DFT results

| Formula | Space group | Case | Functional | Result | expt. |
|---|---|---|---|---|---|
| bismuth selenide | C2/m | - | r2SCAN+rVV10 | mass per unit volume 7.56 g cm⁻³; energy relative to competing phases 62 meV/atom; cohesion energy 3.02 eV/atom | Bi2Se3 (R-3m): density = 7.67 g/cm³, cohesive energy = 2.62 eV per atom (heats of formation) |
| Sr2MgAlN3 | P1 | - | r²SCAN | calculated electronic band gap 1.83 eV | - |
| W3O8I2 | C2/c | - | r2SCANh | volume per atom 18.4 Å^3/atom | - |
| TcClF3 | I4mm | - | r2SCAN+rVV10 | net magnetization 0.00 μB/atom | - |
| MgAlNbWN4 | Pmma | - | AFQMC on the volume (with the RPA's size correction) | V0 (AFQMC) 9.53 Å^3/atom; AFQMC volume correction -0.2 %; auxiliary-field QMC bulk modulus B 295 GPa | - |
| Sr3VO5 | Pnma | - | r2SCAN+U | volume per atom 15.4 Å^3/atom | - |
| MgPd5P4 | Pnnm | - | r2SCAN+rVV10 | net magnetization 0.00 μB/atom | - |
| ZnGaSe2 | Cmc21 | no spin | r2SCAN+rVV10 | volume per atom 23.9 Å^3/atom | - |
| BaBi | P63/mmc | - | r²SCAN | mass per unit volume 6.31 g cm⁻³; cohesion energy 3.25 eV/atom; DOS at the Fermi level 0.009 per eV per atom | - |
| Ag3Mn(NO3)F6 | P1 | (1-11) surface | r²SCAN | γ_surf 0.32 J/m² | - |
| BeAl2Sn2N4 | P21 | - | r2SCAN+rVV10 | volume per atom 12.8 Å^3/atom | - |
| MnMoF5 | C2/c | - | r2SCAN+U | volume per atom 14.5 Å^3/atom | - |